| Compound | Space group | System | Theory | Mean atomic volume [Å³/atom] |
|---|---|---|---|---|
| tetragonal MnFe2Al3 | P4/mmm | external pressure of 12 GPa | GGA-PBEsol | 11.2 |